Calculations on a (110)-oriented surface of half-Heusler YAuPb (14.3 Å slab) with DFT (PBE) yield an average DOS within approximately ±0.2 eV of the Fermi level of 0.388 states/eV per atom. With DFT (PBE), we obtain for a (100)-oriented surface of RuCS (space group Pmn2$_1$, orthorhombic) (5.7 Å slab) (remark: doubtful) an average DOS within approximately ±0.2 eV of the Fermi level of 0.273 states/eV per atom. With DFT (r2SCAN), we obtain for a (100)-oriented surface of LaRhGe$_3$ (space group I4mm, tetragonal) (8.9 Å slab) an average DOS within approximately ±0.2 eV of the Fermi level of 0.468 states/eV per atom. Calculations on AuCu$_2$Sn (space group Cmcm, orthorhombic) with DFT (PBE) yield an average DOS within approximately ±0.2 eV of the Fermi level of 0.273 states/eV per atom. Calculations on a thin (010)-oriented layer of ordered W$_{0.5}$Mo$_{0.5}$ (slab thickness ca. 9 Å, Miller indices {110} in the underlying cubic lattice, Ta substitution at the outermost Mo positions) with DFT (PBEsol) yield an average DOS within approximately ±0.2 eV of the Fermi level of 0.701 states/eV per atom. With r2SCAN+rVV10, we obtain for Au2Ag (space group P-3m1) an average DOS within approximately ±0.2 eV of the Fermi level of 0.259 states/eV per atom and a Fermi velocity averaged over the Fermi surface of 13.63 10⁵ m/s. Calculations on a (001)-oriented surface of TaW$_2$ (space group Fmmm, orthorhombic) (20.2 Å slab) with DFT (PBEsol) yield an average DOS within approximately ±0.2 eV of the Fermi level of 0.545 states/eV per atom. Calculations on a thin (100)-oriented layer of SnBi (~9 Å thick, outermost Sn replaced by In) with DFT (PBE) (remark: doubtful) yield an average DOS within approximately ±0.2 eV of the Fermi level of 0.519 states/eV per atom. Calculations on the (001) surface of Pd (space group Fm-3m) (11.6 Å film) with PBE+SOC yield an average DOS within approximately ±0.2 eV of the Fermi level of 2.039 states/eV per atom. Calculations on the (10-10) surface of HfZrC2 (space group R-3m) (4.7 Å film) with DFT (PBE) yield an average DOS within approximately ±0.2 eV of the Fermi level of 0.856 states/eV per atom. With PBE+D3(BJ), we obtain for PtSTe (space group P3m1, trigonal) an average DOS within approximately ±0.2 eV of the Fermi level of 0.264 states/eV per atom and a Fermi velocity averaged over the Fermi surface of 4.973 10⁵ m/s. Calculations on the (10-10) surface of δ-AuSn (space group P63/mmc) (15.3 Å film) with DFT (PBE) yield an average DOS within approximately ±0.2 eV of the Fermi level of 0.437 states/eV per atom. Calculations on a (110)-oriented surface of Pt$_2$Pd$_3$ (space group Immm, orthorhombic) (9.1 Å slab) with LDA (VWN) (remark: doubtful) yield an average DOS within approximately ±0.2 eV of the Fermi level of 2.039 states/eV per atom. Calculations on HfOTe (space group P3m1, trigonal) with DFT-LDA yield an average DOS within approximately ±0.2 eV of the Fermi level of 0.353 states/eV per atom and a Fermi velocity averaged over the Fermi surface of 3.315 10⁵ m/s. Calculations on a (001)-oriented surface of rock-salt InAs (11.5 Å slab) with DFT (PBE) yield an average DOS within approximately ±0.2 eV of the Fermi level of 0.531 states/eV per atom. Calculations on a (110)-oriented surface of CsCl-type ZrOs (11.6 Å slab) with DFT (PBE) yield an average DOS within approximately ±0.2 eV of the Fermi level of 0.692 states/eV per atom. With vdW-DF-C09, we obtain for a (110)-oriented surface of W$_5$Mo$_2$ (space group C2/m, monoclinic) (12.9 Å slab) an average DOS within approximately ±0.2 eV of the Fermi level of 0.680 states/eV per atom. Calculations on the (11-20) surface of PtTe (space group R-3m) (4.0 Å film) with DFT (PBE) yield an average DOS within approximately ±0.2 eV of the Fermi level of 0.702 states/eV per atom. With DFT-LDA, we obtain for an ultrathin sheet of PdNb$_2$S$_6$ (space group C2/m, monoclinic) (1 ML) an average DOS within approximately ±0.2 eV of the Fermi level of 0.157 states/eV per atom. With RPBE, we obtain for a (001)-oriented surface of C54 TiSi$_2$ (8.6 Å slab) an average DOS within approximately ±0.2 eV of the Fermi level of 0.771 states/eV per atom. Calculations on a (110)-oriented surface of LiBi (space group P4/mmm, tetragonal) (14.2 Å slab) with DFT-LDA yield an average DOS within approximately ±0.2 eV of the Fermi level of 0.430 states/eV per atom. Calculations on orthorhombic PtSi (space group Pnma, orthorhombic) with optB88-vdW yield an average DOS within approximately ±0.2 eV of the Fermi level of 0.245 states/eV per atom. With DFT (PBE), we obtain for rhombohedral MoB$_2$ an average DOS within approximately ±0.2 eV of the Fermi level of 0.321 states/eV per atom. With DFT (PBEsol), we obtain for a (0001)-oriented surface of hexagonal close-packed Al (11.7 Å slab) (remark: doubtful) an average DOS within approximately ±0.2 eV of the Fermi level of 0.419 states/eV per atom. With DFT (PBEsol), we obtain for the (11-20) surface of CuZnS2 (space group P3m1) (5.5 Å film) an average DOS within approximately ±0.2 eV of the Fermi level of 0.771 states/eV per atom. With DFT (PBE), we obtain for ZrGeSi (space group C2/c, monoclinic) an average DOS within approximately ±0.2 eV of the Fermi level of 0.319 states/eV per atom. With DFT (PBE), we obtain for a (110)-oriented surface of cubic double perovskite Ba$_2$CaOsO$_6$ (9.0 Å slab) (remark: doubtful) an average DOS within approximately ±0.2 eV of the Fermi level of 0.226 states/eV per atom, a spin polarization P close to the Fermi level of 88.70 % and a maximum local spin moment of 1.048 μ_B. Calculations on CsCl-type TiFe with DFT-LDA yield an average DOS within approximately ±0.2 eV of the Fermi level of 0.338 states/eV per atom and a Fermi velocity averaged over the Fermi surface of 3.748 10⁵ m/s. With RPBE, we obtain for a (10$\bar{1}$1)-oriented surface of hcp Rh (space group P6$_3$/mmc, hexagonal) (6.2 Å slab) an average DOS within approximately ±0.2 eV of the Fermi level of 1.785 states/eV per atom. With DFT (PBE), we obtain for the (11-20) surface of Lu (space group P63/mmc) (7.0 Å film) an average DOS within approximately ±0.2 eV of the Fermi level of 1.801 states/eV per atom. Calculations on an ultrathin sheet of alpha-TiBr$_3$ (1 ML) with PBE+D3(BJ) yield an average DOS within approximately ±0.2 eV of the Fermi level of 0.750 states/eV per atom, a spin polarization P close to the Fermi level of 100 % and a maximum local spin moment of 0.756 μ_B. Calculations on a (110)-oriented surface of Ti$_2$ZrCN$_2$ (space group I4/mmm, tetragonal) (8.8 Å slab) with DFT (r2SCAN) yield an average DOS within approximately ±0.2 eV of the Fermi level of 0.285 states/eV per atom.